Calculated properties

Compound	Case	Method	Remark	Mean bond distance between the chlorine atom and its first neighbours [Å]	off-centre displacement of chlorine [Å]	Average first-shell distance around the replaced atom in the undoped lattice [Å]
2H-WSe2 (space group P63/mmc) with Cl replacing 1.56% of the Se atoms (5.0×10²⁰ cm⁻³)	bulk, neutral dopants in a periodic supercell, pristine r2SCAN+rVV10 lattice constants, 3m site symmetry	r2SCAN+rVV10	not checked against measurements	2.500	0.08	2.533